DFT results

compound	symmetry	system	method	remark	result
Ag3Zn4Al4	P-1	(100) surface, 9.4 Å film	HSEsol	doubtful: it includes the strain energy of another functional's geometry	E_surf 1.14 J m⁻²
tetragonal NbNO	I4_1md, no. 109	-	PBEsol	-	Hill shear modulus 62.18 GPa; VRH Young's modulus 168.5 GPa; elastic stiffness constant C12 116.6 GPa; elastic stiffness constant C13 142.5 GPa; elastic stiffness constant C33 192.3 GPa; elastic stiffness constant C44 38.18 GPa
orthorhombic Zn5Rh6B (0 0 1)	Immm, no. 71	thickness t = 18.4 Å	HSE06	doubtful: it includes the strain energy of another functional's geometry	E_surf 1.66 J m⁻²
Ga5P3Sb2	Imm2	(100) surface, 8.1 Å film	r2SCAN	-	E_surf 0.65 J m⁻²
monoclinic ordered PbCdSn2Te3.5S0.5	Cm, no. 8	-	LDA	doubtful: it includes the strain energy of another functional's geometry	enthalpy of mixing ΔH_mix from the Imma end members PbCdSn2Te4 and PbCdSn2S4 18.57 meV per atom
tetragonal Zn5Ag4 (1 0 0)	I4/mmm, no. 139	thickness t = 8.2 Å	HSE06	doubtful: it includes the strain energy of another functional's geometry	E_surf 0.99 J m⁻²
monoclinic ordered Sn0.8Ge0.2SSe	Cm, no. 8	free-standing 2D crystal, layer number N = 1	r2SCAN+rVV10	-	ΔEf -0.37 eV per atom
orthorhombic ordered Sc0.75In0.25N	Cmmm, no. 65	neutral missing N atom (site 1 of 4), 32-atom supercell, referenced to the pure elements	SevenNet-l3i5 (machine-learned potential)	-	defect formation energy 2.23 eV
orthorhombic SnPb6S7	Immm, no. 71	neutral Sn-on-Pb antisite defect (site 3 of 3), 28-atom supercell, referenced to the pure elements	LDA	-	defect formation energy 0.29 eV
VIrCoAl	F-43m	-	LDA	-	total magnetic moment per atom 0.49 μ_B/atom
monoclinic AlIn5As3Sb3	Pm, no. 6	-	HSE06	-	calculated max. energy gap near EF 0.338 eV; calculated ε(lowest unoccupied) − ε(highest occupied) 0.338 eV
tetragonal ordered In0.8Ga0.2As (1 0 0)	I-4, no. 82	thickness t = 14.2 Å	PBEsol	-	E_surf 0.78 J m⁻²